Calculations on a sheet of Zr3Se2S4 with HSE06@PBE yield a calculated bandgap energy of 1.97 eV.